First-principles data

BaCaCu4In2 intermetallic [Pmm2, #25] / r²SCAN / ρ 6.382 g/cm3 / average nearest-neighbor distance ⟨d_NN⟩ 2.688 angstrom / a 4.100 angstrom / cell parameter along the b axis 5.508 angstrom / unit cell dimension c 7.620 angstrom / average bond length from Ca to its 13 closest atoms 3.324 angstrom
Mg6In2O [P4/mmm] / r²SCAN / ρ 3.790 g/cm3 / average nearest-neighbor distance ⟨d_NN⟩ 2.569 angstrom / a 4.437 angstrom / unit cell dimension c 8.712 angstrom / mean distance d_avg of the 6 nearest atoms from the O site 2.185 angstrom